Computed values

With PBE0-D3(BJ), we obtain for gaseous WOCl4(SMe2) a W-O distance (centre to ligand) of 1.670 Å, a shortest W-Cl distance (centre to ligand) of 2.290 Å, a longest W-Cl distance (centre to ligand) of 2.311 Å, a W-S distance (centre to ligand) of 2.885 Å, an intrinsic atomic orbital charge on the central W of 1.50 e and a Bader charge on the central W of 2.67 e.
With ωB97X-D3(BJ), we obtain for gaseous W(OH)3 (name: trihydroxotungsten) (remark: a ground state's spin is unsure) a W-O distance (center to ligand) of 1.913 Å and a O-W-O angle of 120 degrees.
With ωB97X-D3(BJ), we obtain for gaseous W(O)H⁻ (triplet, anion of: hydridooxotungsten) a W-O distance of 1.707 Å, a W-H distance of 1.793 Å and a H-W-O angle of 123 degrees.
With B3LYP-D4/C-PCM, we obtain for the first TS in the W-O bond-breaking reaction of H₂PO₄⁻(aq) with the WO₃ model cluster WO₂(OH)-OWO₂OH (3 further explicit waters, etchant at 1 mol/L, a path on which the metal first binds the new group; at this point: W-O forms and H transfer) a W-O distance (bond to the leaving group) of 1.878 Å, a magnitude of the imaginary frequency of 58 cm-1, a W-O distance (forming bond) of 2.965 Å and an angle between the forming bond and the bond to the leaving group of 74 degrees.
Calculations on gaseous WOI2⁻ (doublet, anion of: diiodooxotungsten) with ωB97X-D3(BJ) yield a W-O distance of 1.681 Å, a W-I distance (center to ligand) of 2.635 Å, a I-W-I angle of 132 degrees and a I-W-O angle of 114 degrees.
Calculations on gaseous WOCl4(NCMe) (name: (acetonitrile)tetrachlorooxotungsten) with ωB97X-D3(BJ) yield a W-O distance of 1.665 Å, a W-Cl distance (center to ligand) of 2.302 Å, a W-N distance of 2.407 Å, a smallest Cl-W-Cl angle of 88 degrees, a largest Cl-W-Cl angle of 162 degrees and a Cl-W-N angle of 81 degrees.
Calculations on gaseous WOF4⁻ (doublet, anion of: tetrafluorooxotungsten) with ωB97X-D3(BJ) yield a W-O distance of 1.693 Å, a W-F distance (center to ligand) of 1.936 Å, a smallest F-W-F angle of 84 degrees, a largest F-W-F angle of 143 degrees, a smallest F-W-O angle of 108 degrees and a largest F-W-O angle of 109 degrees.
With ωB97X-D3(BJ), we obtain for gaseous WO2H⁻ (singlet, anion of: hydridodioxotungsten) (remark: a ground state's spin is unsure) a W-O distance (center to ligand) of 1.740 Å, a W-H distance of 1.800 Å, a H-W-O angle of 120 degrees and a O-W-O angle of 120 degrees.
With ωB97X-D3(BJ), we obtain for the gas-phase protolysis WH2Cp2 + CH3OH → WH2(CH3O)Cp + CpH a W-O distance (new bond in the first product) of 1.83 Å, a W-O Mayer bond order (new bond in the first product) of 1.17, a Hirshfeld charge on the W in the first product of 0.31 e, a H-C distance (new bond in the second product) of 1.11 Å and a H-C Mayer bond order (new bond in the second product) of 0.92.
With B3LYP-D4/C-PCM, we obtain for the transition state in the aqueous cleavage of the W-O bond of WO2(OH)-OWO2OH (a cluster model of WO3) by acid hydrolysis with H3O⁺ (3 further explicit waters, etchant at 1 mol/L, hydrolysis; at this point: W-O breaks) a W-O distance (bond to the leaving group) of 3.118 Å and a magnitude of the imaginary frequency of 34 cm-1.
With ωB97X-D3(BJ), we obtain for gaseous WOF2⁺ (doublet, cation of: difluorooxotungsten) a W-O distance of 1.646 Å, a W-F distance (center to ligand) of 1.800 Å, a F-W-F angle of 127 degrees and a F-W-O angle of 111 degrees.
Calculations on gaseous WO2Br2 with PBE0-D3(BJ) yield a W-O distance (centre to ligand) of 1.686 Å, a W-Br distance (centre to ligand) of 2.392 Å, an intrinsic atomic orbital charge on the central W of 1.58 e and a Bader charge on the central W of 2.58 e.